* BaIrF6 in R-3m, -0.75% equibiaxial strain in (11-20): DFT (PBEsol) net spin moment 0.12 μ_B/atom
* Ti2C in Cmcm: SCAN DOS near E_F (about ±0.2 eV) 0.474 states/eV per atom
* HfTiCN in R3m, pressure: 7.5 GPa: OFR2 DOS near E_F (about ±0.2 eV) 0.289 states/eV per atom, mean Fermi speed 6.866 10⁵ m/s
* RbIBr2 in P6_3/mmc: HISS calculated band-gap energy 3.58 eV